Simulation summary

## α-cristobalite SiO₂(101) surface with 4.9 single silanol groups per nm², band of the umbrella of CH3 bonded to Si (3 modes per cell) at the reacting site before the step O-SiMe3* + SiH(NMe2)3 → O-SiH(NMe2)2* + SiMe3(NMe2) (earlier: SiMe3(NMe2) binds at O-H and loses NMe2 as HNMe2), 1.6 nm² cell
PBEsol results
remark: not checked against measurements; rough, from few k-points
infrared intensity (per cell, summed over both in-plane directions): 97 km/mol